Compound  Space group  Case  Theory  Calculated min. direct gap [eV]
Ca2HfZrS6  No. 146  at 8 GPa  mBJ  2.197
Zn6SeS2Te3  No. 157  +1.6% biaxial strain in the (0001) plane, other dimensions held  PBE  0.403